Computed values

Within r2SCAN with HSE06's shift, amorphous Se0.67Si0.18Ga0.09Ge0.06 (remark: a learned potential made the glass; this method failed a lab check: Tauc gap, between like materials) is found to have a theoretical Tauc optical gap of 1.937 eV.

amorphous Bi63W37 oxide was studied in r2SCAN with HSE06's shift (remark: a learned potential made the glass), where its theoretical Tauc optical gap equals 3.741 eV and its RI at 633 nm equals 2.139.